- bare Ir(111), Cl atom (bonded to 2 Ir of the surface) of the adsorbed product of the step MoCl4* → MoCl3* + Cl* (earlier: MoCl5 dissociates at its bond to Cl), coverage 0.98 per nm²: PBEsol ΔSCF on r²SCAN+rVV10 geometries (remark: its lab check passed, but had no case like this; the product may have lower forms) Cl 2p3/2 core-level binding energy relative to EF (calibrated against one experimental peak) 198.24 eV
- HfSiO4 in I41/amd, Ti on Hf's site next to a vacancy of Hf, charge -1, spin 1/2, about C1 symmetry, nucleus: Ti with 7 O at 1.81 to 2.15 Å, part of the defect, 4.0 Å from the atom with the most spin: DD-PBE0 on HSE06 geometries (remark: this charge is never the stable one) net spin within the atom's Voronoi cell 0.000 electrons
- InGaZnO4:Lu (R3m, 11.1% substitution on the Ga site, [Lu] = 1.4×10²¹ cm⁻³), Ga and Zn separated into different layers, periodic neutral dopants, undoped r2SCAN lattice parameters, site sym. m: r2SCAN meta-GGA (remark: not checked against measurements; the cell's shape limits the site symmetry) ⟨dNN⟩ around Lu 2.090 Å, shortest Lu nearest-neighbor distance 2.059 Å, max. Lu NN distance 2.144 Å, Lu offset from the regular lattice position 0.04 Å, mean nearest-neighbour distance at the substitution site in the pristine host 1.932 Å
- α-cristobalite SiO2(101) with 4.9 single silanols per nm², reaction O-Ni(iPr-amd)* + N2H4 → O-Ni(NHNH2)* + HiPr-amd (co-reactant's ligand exchange; following O-H* + Ni(iPr-amd)2 → O-Ni(iPr-amd)* + HiPr-amd; the grafted Ni is bonded to one O and one OH of the surface; iPr-amd = N,N'-diisopropylacetamidinato), 1.63 nm² cell: rev-vdW-DF2//r²SCAN+rVV10 (remark: r2SCAN+rVV10 missed its lab check on barriers; a higher saddle may lie on the way; a spin crossing wasn't calculated; the reference surface isn't in its lowest form; the reference surface relaxed to a lower form; the surface rearranged as it relaxed) Ea (relative to the adsorbed state) 0.82 eV, apparent activation energy (TS relative to the separated reactants) -0.97 eV, Ea,rev (from adsorbed products) 0.21 eV
- ZnTe in F-43m, Al on Zn's site, charge +1, Td symmetry, local vibrational mode: the only one, 3-fold degenerate: r2SCAN meta-GGA harmonic vibrational wavenumber 305 cm⁻¹, harmonic vibrational frequency (64-site supercell, single k-point) 304 cm⁻¹
- pre-reactive complex for the protonolysis reaction Ti(NH2)2I2 + NH3 → Ti(NH2)3I + HI in the gas phase, singlet state: PBE0-D3(BJ)//ωB97X-D3(BJ) (remark: not checked against measurements) relative enthalpy at 298 K (vs. separated reactants) -63.6 kJ mol⁻¹
- HCHO* dissociation into HCO* + H* on the Mo(110) surface at an acac coverage of 2.3 nm⁻², 1.75 nm² cell, acac: acetylacetonate: r²SCAN+rVV10//rev-vdW-DF2 (remark: the same calculation in rev-vdW-DF2 missed its lab check on clean surfaces' barriers; the layer has a lower arrangement that the search missed) activation energy (Ea) relative to the adsorbed reactant state 0.54 eV
- Re interstitial in a-TiB2, initial guess: largest voids, structure relaxed, mean across sites: r2SCAN meta-GGA (remark: a learned potential made the glass) net Bader charge on Re in the relaxed resting position 0.05 e, Bader atomic volume of Re in the relaxed resting position 15.5 Å3, μ(Re) at the equilibrium site 0 μB, minimum interatomic distance to Re at its resting site 2.12 Å